The reaction SiH4(g) → SiH3* + H* (dissociative adsorption) at the two atoms of one dimer (bare Ge and bare Ge) on otherwise H-passivated Ge(001)-2×1 surface (A = 2.56 nm² per surface cell) was studied in transition-state theory on r²SCAN+rVV10 (remark: this method missed its lab check on barriers), where its lg(r/s⁻¹) per free surface site, gas → TS, 1 Torr, 300 °C equals 1.1, its lg(r/s⁻¹) per free surface site, gas → TS, 1 Torr, 400 °C equals 1.4, its lg(r/s⁻¹) per free surface site, gas → TS, 1 Torr, 500 °C equals 1.7, its log k (base 10, s⁻¹) referenced to the adsorbed state, T = 300 °C equals 7.9, its log k (base 10, s⁻¹) referenced to the adsorbed state, T = 400 °C equals 8.5 and its log k (base 10, s⁻¹) referenced to the adsorbed state, T = 500 °C equals 9.0.